With PET-MAD-S 1.6 (machine-learned potential), we obtain for Pd5 Ru1 Si4 Ta2 in No. 139 (remark: doubtful: the cell and its end members may not have kept one structure) an E_mix (ref. TaRu3Si2 and TaPd3Si2, both P4/mmm) of 19.99 meV per atom.